DFT results

| Formula | Symmetry | Case | Functional | Result |
|---|---|---|---|---|
| Ti2Rh2SbAs | #6 | Sn_{As} defect, site 1b at 0.62 0.5 0.37, in the growth that favours it most | r2SCAN with HSE06 band edges | formation energy with the Fermi level at midgap -0.22 eV |
| BaMg2Si2O7 | C2/c | (001) surface, ending in MgO over O | DFT-r2SCAN | outward displacement of the outermost O atoms relative to the slab centre 0.12 Å; outward displacement of the outermost Mg atoms relative to the slab centre -0.23 Å |
| K2Mn3S4 | #13 | (001)-oriented surface, outermost layer a half layer of KMn, subsurface S | DFT-r2SCAN | atom-projected moment m of the Mn atoms closest to the surface 4.19 Bohr magnetons |
| Ni3AuSi6 | R-3m | (10-11) surface, ending in Si over Ni and Si | DFT-r2SCAN | work function φ 4.93 eV |